Calculated properties

Na1 O4 P1 Zn1 (P21/c)
functional: r2SCAN shifted to the HSE06 gap
long-wavelength refractive index: 1.54
optical permittivity ε_opt: 2.37
optical constant n at 589 nm: 1.55
zero-frequency electronic birefringence Δn(0): 0.005
optical anisotropy Δn (589 nm): 0.005
constringence: 70

elpasolite Cs2LiYCl6 (Fm-3m)
functional: r2SCAN+rVV10 shifted to the HSE06 gap
long-wavelength refractive index: 1.72
optical permittivity ε_opt: 2.95
optical constant n at 589 nm: 1.74
constringence: 45
direct-transition absorption onset at α = 1 × 10⁴ cm⁻¹: 6.50 eV
theoretical blueshift of the absorption onset from the bandgap: 0.17 eV
measured: refractive index 1.81 (at 305 nm)